MoPd3 [Pmmn] by EAM (force field) => bulk modulus 152 GPa
Mo2PtRh [P4/mmm] by PET-MAD-S 1.6 (machine-learned potential) => bulk modulus 249 GPa
Sc₂TaNbO₈ [C2] by DFT-PBEsol => bulk modulus 167 GPa
MgCdGe₂P₄ [I4̄] by DFT-r2SCAN => bulk modulus 73 GPa
TiTeHI [R3m] by rVV10 => bulk modulus 38 GPa
MgAgCl₃ [P3̄1m] by DFT-PBEsol => bulk modulus 24 GPa
NiAl₇ [C2/m] by EAM (force field) => bulk modulus 89 GPa
Ba₂SrCaTe₄ [Cmmm] by DFT-PBEsol => bulk modulus 35 GPa
HfSi₃C₄ [Amm2] by DFT-PBEsol => bulk modulus 191 GPa
Ta₄Nb₅ [P3̄m1] by DFT-PBEsol => bulk modulus 195 GPa
HfZrTiMnAl3 [P3m1] by SevenNet-l3i5 (machine-learned potential) => bulk modulus 116 GPa
CsLaSeTe [R3m] by PET-OMat-S (machine-learned potential) => bulk modulus 27 GPa
CdBe₆S₇ [R3m] by DFT-PBEsol => bulk modulus 88 GPa
AlB₂P₂As [I4̄m2] by DFT-PBEsol => bulk modulus 124 GPa
BeHg4S4Se [R3m] by MACE-MPA-0 (machine-learned potential) => bulk modulus 52 GPa
TiSi₃C₄ [P4̄m2] by GFN1-xTB (tight binding) => bulk modulus 185 GPa
AgCu₂GaO₄ [I4̄2m] by DFT-PBEsol => bulk modulus 122 GPa
VPd₂Zn [P4/mmm] by DFT-HSE06 => bulk modulus 180 GPa
ZrPt2Cu [I4/mmm] by EAM (force field) (remark: doubtful: it relaxed to a cell whose proportions differ from the given one's by over 8%) => bulk modulus 164 GPa
AuGaSTe [Cc] by DFT-HSE06 => bulk modulus 22 GPa
MgZrRuCu [P4mm] by PET-OMat-S (machine-learned potential) => bulk modulus 103 GPa
AuAgPb₄ [P4/mmm] by PET-OMAD-S (machine-learned potential) => bulk modulus 48 GPa
PtPdCo4 [F-43m] by EAM (force field) => bulk modulus 208 GPa
ScIn2AlN4 [R-3m] by DFT-PBEsol => bulk modulus 204 GPa
BiAsTe₂S [P2/m] by PET-MAD-S 1.6+D3(BJ) (machine-learned potential) => bulk modulus 28 GPa
MgB₂Se₂S₂ [Cm] by PET-OMat-S+D3(BJ) (machine-learned potential) => bulk modulus 38 GPa
Ti₄ZnInO₂ [P6̄m2] by DFT-PBEsol => bulk modulus 150 GPa
Cd₄MgSe₅ [R3̄m] by SevenNet-l3i5 (machine-learned potential) => bulk modulus 64 GPa
RuRh₂Pd [P4/mmm] by DFT-PBEsol => bulk modulus 276 GPa
HfIn₂Sn [I4̄m2] by PET-OMat-S (machine-learned potential) => bulk modulus 73 GPa
MgSnPAs [Cc] by PET-OMat-S (machine-learned potential) => bulk modulus 50 GPa
WTi₂O₆ [C2] by DFT-PBEsol => bulk modulus 71 GPa